DFT results

When c-CeO₂(111) (fluorite, Fm-3m, free-standing slab, 6 cation layers) (1×2 lateral cell (102 Å²), no adsorbates, 2 substitutional La at Ce sites and 1 V_O, dopants in the subsurface cation layer) is calculated with r2SCAN+rVV10 (remark: not checked against measurements), the ⟨ECoN⟩ of La is 7.85, the mean La–ligand bond length is 2.469 angstrom, the mean QTAIM charge of La is 2.16 e, the minimum distance between lanthanum atoms is 3.84 angstrom, the nearest oxygen vacancy–lanthanum distance is 4.45 angstrom and the mean per-bond change in bond vector at large distances from the dopants is 0.00 angstrom.